Calculated properties

We ran diffusion Monte Carlo on cohesion (with LDA's fixed nodes) on rhombohedral ordered Sr0.5Ca0.5CO3 in R-3 and found that its DMC cohesive energy is 5.97 eV atom⁻¹.
We ran diffusion Monte Carlo on cohesion (with LDA's fixed nodes) on rhombohedral Mg3Be4CO2N2 in R-3m and found that its DMC cohesive energy is 4.98 eV atom⁻¹.
We ran diffusion Monte Carlo on cohesion (with LDA's fixed nodes) on hexagonal Cs12C2Te5 in P-62m and found that its DMC cohesive energy is 2.86 eV atom⁻¹.
Experimentally, SiO2 (phase not stated) has a cohesive energy of 1864.9 kJ/mol (standard enthalpy of atomization). We ran diffusion Monte Carlo on cohesion (with LDA's fixed nodes) on alpha-PbO2-type silica and found that its DMC cohesive energy is 6.30 eV atom⁻¹.
When orthorhombic sulfur dioxide in Aea2 is calculated with diffusion Monte Carlo on cohesion (with LDA's fixed nodes), the DMC cohesive energy is 3.77 eV atom⁻¹.
When B4AsP3 in P-43m is calculated with diffusion Monte Carlo on cohesion (with LDA's fixed nodes), the DMC cohesive energy is 5.05 eV atom⁻¹.
We ran diffusion Monte Carlo on cohesion (with LDA's fixed nodes) on orthorhombic Ca2AlF7 in Pnma and found that its DMC cohesive energy is 5.44 eV atom⁻¹.
When rhombohedral Li2SiTeO6 in R3 is calculated with diffusion Monte Carlo on cohesion (with LDA's fixed nodes), the DMC cohesive energy is 4.67 eV atom⁻¹.